Ti at the Σ3 CSL twist boundary on the (110) plane of bcc Mo, Mo-site substitution, solute areal density 4.75 nm⁻² by r²SCAN + Landauer transport (remark: this method missed its lab check on pure metals' clean boundaries; the solute hardly binds there; the solute's site lies off the boundary plane; the solute changed the boundary's structure; may not be converged) -> Δγ_GB (specific resistance change from the clean GB) 0.253 fΩ m², ASR (area-specific resistance) 1.01 fΩ m², average electron reflection coefficient 54.0 %, Landauer conductance divided by cross-sectional area 0.5325 ×10¹⁵ S/m²